| formula | space group | method | remark | highest phonon wavenumber at q = 0 (without LO–TO splitting) [1/cm] |
|---|---|---|---|---|
| N4 Ta1 Zr4 | I4/m, no. 87 | PET-MAD-S 1.6 (machine-learned potential) | without LO-TO splitting | 541 |
| Be1 Cd1 Hg1 Te3 | Cm, no. 8 | PBEsol | without LO-TO splitting | 443 |
| Rh1 Zn4 Zr5 | P4/mmm, no. 123 | PET-OMat-S (machine-learned potential) | without LO-TO splitting | 200 |
| Au5 In2 | C2/c, no. 15 | SevenNet-0 (machine-learned potential) | without LO-TO splitting | 141 |
| Te8 V1 Zr3 | R-3m, no. 166 | rVV10 | without LO-TO splitting | 211 |
| O4 Ru1 Y1 | P21/c, no. 14 | SevenNet-l3i5 (machine-learned potential) | without LO-TO splitting | 678 |
| Ni2 Rh1 Ru1 | I-4m2, no. 119 | PET-OMat-S (machine-learned potential) | without LO-TO splitting | 253 |
| Hg1 P2 | Cm, no. 8 | PBEsol | doubtful: it relaxed to a cell whose proportions differ from the given one's by over 8%; without LO-TO splitting | 534 |
| Cd2 Hg1 Mg1 Te4 | P3m1, no. 156 | MACE-MPA-0+D3(BJ) (machine-learned potential) | without LO-TO splitting | 245 |
| Ti4GaC2As | P-6m2 | SevenNet-0 (machine-learned potential) | without LO-TO splitting | 527 |
| Al1 N1 O1 Zn1 | Pca21, no. 29 | PBEsol | without LO-TO splitting | 742 |
| MgY2Rh3 | P-3m1 | PET-OMat-S (machine-learned potential) | without LO-TO splitting | 249 |
| Be1 Cl3 Rb1 | Cmc21, no. 36 | PET-OMAD-S (machine-learned potential) | without LO-TO splitting | 618 |
| Cd6 Se5 Te1 | P31m, no. 157 | PBEsol | without LO-TO splitting | 192 |
| Co3 Fe3 Ni1 | I4mm, no. 107 | EAM (force field) | without LO-TO splitting | 299 |
| Br6 Cs2 Ir1 Li1 | P-3m1, no. 164 | PBEsol | without LO-TO splitting | 274 |
| Ge1 Mn1 S4 | C2/m, no. 12 | rVV10 | without LO-TO splitting | 341 |
| Au1 In8 | I4/mmm, no. 139 | r2SCAN | without LO-TO splitting | 114 |
| Cd1 Hg1 Te5 Zn3 | Cm, no. 8 | Stillinger-Weber (force field) | without LO-TO splitting | 270 |
| Au5 Y3 | P-62m, no. 189 | PBEsol | without LO-TO splitting | 166 |
| Fe1 La1 Si3 | I4mm, no. 107 | PBEsol | without LO-TO splitting | 396 |
| PdNi4S8 | F-43m | PET-OMat-S (machine-learned potential) | without LO-TO splitting | 408 |
| Cr1 F6 Mg1 | P312, no. 149 | PBEsol | without LO-TO splitting | 618 |
| As2 Ca1 | Pnma, no. 62 | PET-OMAD-S (machine-learned potential) | without LO-TO splitting | 235 |
| Hf4 Sc1 Zn5 | P4/mmm, no. 123 | PBEsol | without LO-TO splitting | 220 |
| Ir1 Sn4 | P4/nbm, no. 125 | r2SCAN | without LO-TO splitting | 165 |
| Pt1 Se1 Sn1 | Pca21, no. 29 | PBEsol | without LO-TO splitting | 213 |
| Rh6 Sc5 Zr1 | Cmmm, no. 65 | PET-OMAD-S (machine-learned potential) | without LO-TO splitting | 300 |
| Ag1 Cu1 Zn2 | I-4m2, no. 119 | PBEsol | without LO-TO splitting | 196 |
| Ga1 Ge2 Sb1 | I-42d, no. 122 | PET-OMat-S (machine-learned potential) | without LO-TO splitting | 253 |
| Mo8 Ta1 W2 | C2/m, no. 12 | PET-MAD-S 1.6 (machine-learned potential) | without LO-TO splitting | 228 |
| Co5 Cu1 Pt6 | Cmmm, no. 65 | r2SCAN | without LO-TO splitting | 255 |